First-principles data

Crystal  Symmetry  System  Method  Remark  Formation energy [eV]
Sc4As3S  Cmmm  neutral S-on-As antisite (site 1 of 2), 32-atom cell, from the pure elements  DFT (PBEsol)  -  -1.19
orthorhombic Ta-Rh-Ni compound TaRhNi₂  Amm2, orthorhombic  neutral V_Ni (site 1 of 3), supercell size: 32 atoms, reference: pure elements  DFT (PBEsol)  -  2.20
tetragonal lanthanum titanium iridium germanide (La₂TiIr₄Ge₃)  P-4m2, tetragonal  neutral V_Ir (site 2 of 3), supercell size: 30 atoms, reference: pure elements  AM05  doubtful: it includes the strain energy of another functional's geometry  1.84
tetragonal yttrium iridium nickel arsenide (Y₂IrNi₃As₄)  P-4m2, tetragonal  neutral Irᵢ, supercell size: 30 atoms, reference: pure elements  mBEEF  doubtful: it includes the strain energy of another functional's geometry  1.65
trigonal potassium silver cobalt hydride (K₂AgCoH₆)  P-3m1, trigonal  neutral Ag_K, supercell size: 30 atoms, reference: pure elements  MACE-MPA-0 (machine-learned potential)  -  1.75
tetragonal ordered W₀.₅Mo₂.₅Al  P-4m2, tetragonal  neutral V_Mo (site 1 of 2), supercell size: 32 atoms, reference: pure elements  SevenNet-0 (machine-learned potential)  -  2.00
MgSc4C2S  P-6m2  neutral S-on-C antisite, 32-atom cell, from the pure elements  PET-OMat-S (machine-learned potential)  -  -2.15
orthorhombic Sc-Ru-In compound Sc₂Ru₃In  Cmmm, orthorhombic  neutral V_Sc, supercell size: 24 atoms, reference: pure elements  r²SCAN+D3(BJ)+SOC  doubtful: it includes the strain energy of another functional's geometry  4.67
trigonal Y-Pt-Pd-Sn compound Y₃PtPd₂Sn₃  P31m, trigonal  neutral Pd_Y, supercell size: 27 atoms, reference: pure elements  hybrid DFT (HSE06)  doubtful: it includes the strain energy of another functional's geometry  2.71
In2NP  Cm  neutral P vacancy (site 2 of 3), 36-atom cell, from the pure elements  DFT (r2SCAN)  -  1.51
monoclinic ordered BeCl₁.₅I₀.₅  Cm, monoclinic  neutral V_Cl (site 1 of 3), supercell size: 36 atoms, reference: pure elements  PET-OMat-S+D3(BJ) (machine-learned potential)  -  4.55
monoclinic tantalum tin sulfide (TaSn₃S₈)  P2/m, monoclinic  neutral V_S (site 2 of 4), supercell size: 24 atoms, reference: pure elements  r²SCAN+rVV10  doubtful: it includes the strain energy of another functional's geometry  2.02
Hf4Ti2CN5  P3m1  neutral Hf vacancy (site 4 of 4), 48-atom cell, from the pure elements  DFT (PBEsol)  -  5.67
tetragonal GeP  -  neutral V_P, Ge-rich limit, 32-atom supercell  DFT (PBEsol)  doubtful  1.18
trigonal U₂N₂S  P-3m1, trigonal  neutral V_U, supercell size: 30 atoms, reference: pure elements  PET-OMat-S (machine-learned potential)  -  3.98
ZrIrCo4  F-43m  neutral Ir vacancy, 24-atom cell, from the pure elements  DFT (r2SCAN)  -  2.98
tetragonal HfTiIr₂Co₂Zn₂  P-4m2, tetragonal  neutral V_Ir, supercell size: 32 atoms, reference: pure elements  DFT (PBEsol)  -  2.01
Mg2YCu9  C2/m  neutral Mg vacancy, 36-atom cell, from the pure elements  hybrid DFT (HSE06)  doubtful: it includes the strain energy of another functional's geometry  1.71
cubic scandium zirconium sulfide (Sc₆ZrS₈)  Fm-3m, cubic  neutral Zr_Sc, supercell size: 30 atoms, reference: pure elements  DFT (PBEsol)  -  0.84
Sc3Pd4Ag  R-3m  neutral Pd vacancy (next to 3 Ag, 6 Pd and 5 Sc), 32-atom cell, from the pure elements  DFT (PBEsol)  doubtful  1.44
rhombohedral Hf₂CN  R3m, rhombohedral  neutral Cᵢ, supercell size: 28 atoms, reference: pure elements  optB86b-vdW  doubtful: it includes the strain energy of another functional's geometry  1.12
trigonal Nb₄MoCN₄  P3m1, trigonal  neutral V_Nb (site 1 of 4), supercell size: 40 atoms, reference: pure elements  MS-PBEl  doubtful: it includes the strain energy of another functional's geometry  4.04
rhombohedral SnGeSi₁₂  R3m, rhombohedral  neutral Oᵢ, supercell size: 56 atoms, reference: pure elements  DFT (PBEsol)  -  -2.77
monoclinic yttrium platinum silicide (YPtSi₂)  P2₁/m, monoclinic  neutral V_Si (4-fold site), supercell size: 32 atoms, reference: pure elements  DFT (PBEsol)  -  1.72
rhombohedral titanium aluminum nitride (Ti₂AlN)  R3m, rhombohedral  neutral V_Ti (site 1 of 2), supercell size: 28 atoms, reference: pure elements  SevenNet-l3i5 (machine-learned potential)  -  2.89
rhombohedral Y-Zr-Cu compound YZr₂Cu₉  R-3m, rhombohedral  neutral V_Cu (site 2 of 3), supercell size: 36 atoms, reference: pure elements  DFT (r2SCAN)  -  1.02
tetragonal K₅PdO₂I  P4/mmm, tetragonal  neutral V_I, supercell size: 36 atoms, reference: pure elements  SevenNet-l3i5 (machine-learned potential)  -  3.54
orthorhombic Sr-Zn compound Sr₅Zn₆  Cmmm, orthorhombic  neutral V_Zn (site 1 of 3), Sr-rich limit, 33-atom supercell  PET-MAD-S 1.6 (machine-learned potential)  -  0.35
Fe2Co3Ge  P-3m1  neutral Ge vacancy, 36-atom cell, from the pure elements  DFT (PBEsol)  -  2.25
CaMg5Y4  P4/mmm  neutral Y vacancy (8-fold site), 40-atom cell, from the pure elements  DFT (r2SCAN)  -  2.00
Nb5S2  P-1  neutral Nb vacancy (4-fold site), 28-atom cell, S-rich  DFT (PBEsol)  -  0.88
AuSb2F12  P-1  neutral F vacancy (site 3 of 6), 30-atom cell, from the pure elements  DFT (r2SCAN)  doubtful: it includes the strain energy of another functional's geometry  2.66